First-principles data

vdW-DF2 run on CH3COOH adsorbed on bare W(110), coverage 0.88 per nm², intact (remark: the same calculation in r2SCAN+rVV10 missed its lab check; at best metastable, as a reacted form is lower in r2SCAN+rVV10) finished: adsorption energy (negative if bound) = -1.26 eV
DD-r2SCAN run on ferroelectric orthorhombic hafnium(IV) oxide, N_O-Si_Hf, in its lowest form at each charge (remark: not checked against measurements) finished: relaxation volume (charge -1, Fermi level at the valence band top) = 3.7 Å³, relaxation volume (charge -1, Fermi level at the conduction band bottom) = 1.9 Å³, slope of the formation energy with tensile biaxial strain in the (001) plane (charge -1, Fermi level at the valence band top) = -105 meV/%, slope of the formation energy with tensile strain under uniaxial stress along [100] (charge -1, Fermi level at the valence band top) = -40 meV/%
transition-state theory on r2SCAN-D4//PBE0-D3(BJ) run on gas-phase reaction Rh(thd)3 + NH3 → Rh(NH2)(thd)2 + Hthd, thd: 2,2,6,6-tetramethyl-3,5-heptanedionato (remark: not checked against measurements; the saddle lies below the separated products; a lower saddle may have been missed; the barrier from the reactants' complex may be much higher) finished: log10 of the rate per molecule in s⁻¹ under 100 Pa of the co-reactant (200 °C) = -11.4, log10 of the rate per molecule in s⁻¹ under 100 Pa of the co-reactant (300 °C) = -9.0, log10 of the rate per molecule in s⁻¹ under 100 Pa of the co-reactant (400 °C) = -7.3
r2SCAN run on amorphous oxide with a metal composition of In:Ga:Zn = 3:1:1, O atom (bonded to 2 In, 1 Ga and 1 Zn; 3.78 Å from the defect) at interstitial H (charge +1; as a hydroxyl; nearest metals Zn at 2.4 Å, In at 2.6 Å, Ga at 2.7 Å, In at 3.1 Å and In at 3.1 Å) (remark: not checked against measurements; a learned potential made the glass; without the cell's charged background, about 0.2 eV higher per unit of positive charge; with the core hole its sign may differ) finished: initial-state O 1s binding-energy shift (relative to its element's mean in the defect-free film) = 0.55 eV, initial-state O 1s binding-energy shift (relative to the same atom without the defect) = 0.33 eV
RPBE on r2SCAN geometries run on hafnium metal (Hf) (P6₃/mmc), (0001) intrinsic stacking fault with ...ABABCACA... stacking, under 2% tensile biaxial strain in the plane (remark: not checked against measurements) finished: fault energy = 315 mJ/m²
ωB97M-V//r2SCAN+rVV10 run on AlMe3 adsorbed on Si(100)-(2×1), with one Br on each dimer atom, coverage 0.85 per nm², intact (remark: not checked against measurements; counts from the monomer, though the vapour can be largely dimers; at best metastable, as a reacted form is lower in r2SCAN+rVV10) finished: adsorption energy (negative if bound) = -0.48 eV
r2SCAN+rVV10 run on tetragonal (P42/nmc) HfO2 with Sc on 6.25% of the cation sites and compensating vacancies on 1.56% of the O sites, clamped to the polar phase's (001) plane at -1% biaxial strain, in its own lowest orientation, one quasi-random Hf30Sc2O63 cell (remark: not checked against measurements) finished: shortest edge of the pseudocubic cell = 4.969 Å, middle edge of the pseudocubic cell = 5.065 Å, longest edge of the pseudocubic cell = 5.172 Å
HSE06 ΔSCF on r2SCAN+rVV10 geometries run on pristine am-InGaZnO₄ surface, C atom (bonded to 2 H, O and C) of intact adsorbed EtOH, coverage 0.86 per nm² (remark: its lab check passed, but had no case like this; one small patch, and a learned potential made the glass) finished: core-level C 1s binding energy (from the vacuum level of the adsorbate-free surface, calibrated to one measured line) = 292.81 eV
optB86b-vdW run on an antiparallel bilayer of SnS2 sliding from AbC AcB to AbC BaC stacking, sites lettered from the bottom, anions in capitals (remark: the same calculation in r2SCAN+rVV10 missed its lab check; sensitive to the choice of valence shells) finished: width of a shear domain wall (Frenkel-Kontorova model) = 3.48 nm
r2SCAN+rVV10 run on β-Si₃N₄(0001) (OH: 6.0 nm⁻², NH: 6.0 nm⁻²), etch step (*N)2(*NH)SiF + HCl(g) → (*N)2SiClF···*NH2 (HCl adding across the Si-N back bond (to *NH)), 1.50 nm² cell (remark: not checked against measurements; the surface is metastable, as it has a lower form) finished: adsorption energy before reaction (negative if bound) = -0.27 eV, reaction energy (from the separated reactants to the product) = 0.78 eV
RPBE on rescaled r2SCAN geometries run on rhodium monosilicide (RhSi) (P2₁3), isolated [110] wire in vacuum, 0.86 nm in diameter,, 30 atoms per repeat, as Rh15Si15 (remark: not checked against measurements) finished: excess energy over the bulk crystal (0 K) = 0.634 eV/atom, excess energy per nominal surface area (0 K) = 1.66 J/m²
rev-vdW-DF2 run on a parallel bilayer of HfS2 on GaS in AbbA CaB stacking, sites lettered from the bottom, anions in capitals, strained to a common lattice (remark: not checked against measurements; sensitive to the choice of valence shells) finished: energy relative to AbbA BcA stacking = 11.63 meV per unit cell, interlayer spacing between the facing atomic planes = 3.098 Å
HISS run on V_O with H and F added, near the amorphous HfO₂/amorphous In₂O₃ interface, 0.6 Å into the amorphous In2O3 from interface 1 (remark: one site in one model; a lower structure may be missing; its depth differs with its charge; not checked against measurements) finished: binding energy (positive if bound) relative to a free H atom and a free F atom (charge +2 before and after) = 8.27 eV, binding energy (positive if bound) relative to a free H atom and a free F atom (Fermi level at the VBM of amorphous In2O3) = 8.27 eV, binding energy (positive if bound) relative to a free H atom and a free F atom (Fermi level at mid-gap of amorphous In2O3) = 8.27 eV
r2SCAN+rVV10 run on a shorted capacitor of wurtzite Ga0.67Sc0.33N (0001) between N-ended TaN(111) electrodes, 8 cation planes thick, ordered alloy with zigzag chains of the rarer cation, rock-salt TaN strained to fit the film, abrupt single-domain model (remark: the same calculation in HSE06 missed its lab check; the electrode is strained by up to 6.5%; an electrode reconstructed) finished: electron barrier (interface that the polarization points away from) = 1.51 eV, electron barrier (interface that the polarization points toward) = 1.19 eV, hole barrier (interface that the polarization points away from) = 1.95 eV, hole barrier (interface that the polarization points toward) = 2.27 eV
r2SCAN ΔSCF on r2SCAN+rVV10 geometries run on clean (101)-oriented anatase-type TiO₂ surface, F atom (bonded to Ti of the surface) of reacted MoF6 (split into F5Mo (on O and Ti) and F (on Ti)), coverage 0.86 per nm² (remark: not checked against measurements; other products may be lower) finished: core-level F 1s binding-energy shift (relative to F bonded to Mo in gaseous MoF6) = -3.68 eV, initial-state part of the F 1s shift (relative to F bonded to Mo in gaseous MoF6) = -2.18 eV, final-state (screening) part of the F 1s shift (relative to F bonded to Mo in gaseous MoF6) = -1.50 eV
PBEsol run on P21/c monoclinic phase of HfO₂ with Al dopants at 18.8% of cation sites and charge-neutralizing O vacancies at 4.69% of sites, stress-free, one quasi-random Hf26Al6O61 cell (remark: not checked against measurements) finished: mean optical permittivity = 4.61